Simulation summary

Tl2SrSb4Si4O20 (No. 162), temperature: 300 | r²SCAN+rVV10 | Γ_4ph/Γ_total of heat-carrying phonons at room temperature (r2SCAN, BTE) 9.0 % | κ-weighted median phonon MFP (r2SCAN, BTE, 300 K) 17.5 nm
Zn2PdPt2O8 (No. 12) | r²SCAN | magnetic moment per atom 0.00 μB/atom
Na15Sc2Se3 (No. 166) | r²SCAN | calculated bandgap 0.00 eV
chalcopyrite ZnGeSb2 (I-42d), (111) surface | r²SCAN+rVV10 (remark: may be polar) | specific surface energy 0.76 J/m^2
SrZnI4 (Pnma) | HSE | calculated bandgap 4.01 eV
RbAuH3 (No. 139), (100)-oriented surface | r²SCAN+rVV10 | specific surface energy 0.29 J/m^2
SrMg(TeO3)2 (No. 62) | a fit to the RPA's screening (on r²SCAN's bands) | range-separation parameter 1.31 Å⁻¹
ZnGe5As2 (No. 115), temperature: 300 | Boltzmann equation in r²SCAN | mean relative spectral width of the phonon modes at room temperature from Boltzmann transport theory at the r²SCAN level 0.56 % | off-diagonal fraction κOD/κL at room temperature (BTE, r2SCAN) 0.37 %
half-Heusler TiNiSn | r²SCAN | volumetric mass density 7.27 g/cc | decomposition energy ΔEd (compound minus competing phases) -144 meV per atom | cohesive energy Ec 4.78 eV atom⁻¹; vs experimental value: density = 7.14 g/cm³ (AgAsMg type, powder, X-ray density)
IrP2 (No. 15) | r²SCAN | compression modulus 208 GPa
Zn4In2O7 (No. 194) | r²SCAN+rVV10 | average volume per atom 12.5 A^3/atom
Rh3InBi2 (No. 193), (11-22)-oriented surface | r²SCAN+rVV10 | WF 4.29 eV
Ni4MnO5 (No. 166) | r²SCAN+U | decomposition energy ΔEd (compound minus competing phases) 9 meV per atom
LaYGa2O6 (No. 26) | HSE | heat of formation -2.80 eV atom⁻¹
YTiGe (No. 139) | DFT-LDA | G-modulus 43 GPa | Young's modulus 113 GPa
LiMgAlF6 (No. 102) | DD-r²SCANH | bandgap difference (lowest direct − fundamental, DD-r2SCANH) 0.00 eV